{"compound": "initially unpassivated 4H-SiC(11-20) with 7.5 nm⁻² adsorbed Br", "system": "removal of one surface atom as CBr4(g), cell area 1.07 nm²", "method": "r2SCAN+rVV10", "remark": "not checked against measurements; an upper bound", "energy required for removal at the least strongly held site found, any ligands being taken from the surface [eV]": 8.51}
{"compound": "H-passivated Ge(100)-(2×1), one H per dimer atom, with 1.6 O per nm² adsorbed", "system": "removal of one surface atom as GeO(g), cell area 1.28 nm²", "method": "r2SCAN+rVV10", "remark": "not checked against measurements; a rebuilt layer, which a real surface needn't reach; an upper bound", "energy required for removal at the least strongly held site found, any ligands being taken from the surface [eV]": 3.89}